Computed values

[HSE06] half-Heusler DyPtSb (3 1 1) surface, top layer Pt, then Sb, from the bulk band edges (remark: 4f levels left out): ionization energy = 4.5 eV
[DD-RSH-CAM] Sc3Ga5O12 [Ia-3d], O vacancy (remark: further charges may be stable): E(+2/0) - E_VBM = 3.97 eV, E_CBM - E(+2/0) = 2.78 eV
[r2SCAN] GdTa0.125Nb0.875O4 [C2/c], random-alloy phase: average nearest-neighbor distance d(Ta–O) = 1.89 Å, average nearest-neighbor distance d(Nb–O) = 1.89 Å
[CCSD(T) embedded in RPA+] SrTiO3, Cu migration by the interstitial mechanism, tetragonal, charge +1 (remark: this method missed its lab check): migration energy for three-dimensional diffusion = 1.19 eV
[r2SCAN with HSE06 band edges] GaAlO3 [Pna21], Cr on Ga's site, site 4a at 0.18 0.15 0: FWHM at 300 K of the luminescence from electron capture by a centre of charge +1 = 0.86 eV
[r2SCAN] kesterite CZTSe (0 0 1) surface [I-4], top layer CuSn, then 2 Se: vacuum work function = 3.8 eV
[r2SCAN with HSE06 band edges] ordered Sr0.8Ca0.2O [I4/m], point defect V_Ca: no. of unpaired e⁻ (charge -1) = 1, no. of unpaired e⁻ (charge -2) = 0.00
[HSE06] 2H-MoSe2 [P63/mmc], Mo vacancy: FWHM at 300 K of the luminescence from electron capture by a centre of charge 0 = 0.19 eV
[r2SCAN] open-framework silicon (Si24) [Cmcm], neutral point defect V_Si, at (0, 0.03, 0.09), Wyckoff 8f, μ_Si at the Si-rich limit: variation of the total magnetic moment = 0.0 μB
[r2SCAN with HSE06 band edges] α-zinc metaphosphate, point defect Mg_Zn, at the defect's most favorable μ limit (remark: Its formation energy is below zero at every Fermi level, so either the crystal takes up this defect in bulk, or a competing phase that would limit it isn't listed): defect formation energy ΔH_D,q (q = 0, E_F = E_V) = -0.13 eV
[r2SCAN+rVV10 with HSE06 band edges] ordered GeSe0.75S0.25 [P-1], point defect V_S: no. of unpaired e⁻ (charge +2) = 0.00, no. of unpaired e⁻ (charge 0) = 0.00, no. of unpaired e⁻ (charge -1) = 1, no. of unpaired e⁻ (charge -2) = 0.00
[r2SCAN with HSE06 band edges] α-calcium silicon nitride, point defect Si_i: emission linewidth at 300 K for hole capture by the -1 charge state = 0.57 eV